DFT results

Au_5 cluster on the clean ZrN(100) surface (minimum-energy configuration found, non-reacted with the surface) was studied in GGA-PBEsol (remark: the same calculation in r2SCAN+rVV10 missed its lab check; a larger cell may hold a lower, longer shape), where its Eb/n relative to isolated adatoms (positive = attractive) equals 0.14 eV, its energy required to detach a single atom from the cluster onto the bare surface as an isolated adatom equals 0.37 eV, its formation energy per metal atom (reference: bulk metal) equals 0.36 eV, its cohesive energy per atom of the adsorbed cluster, including its bonding to the surface, vs. free atoms (positive = bound) equals 3.37 eV and its reaction energy for dissociation into adsorbed fragments of 3 and 2 atoms equals 0.50 eV.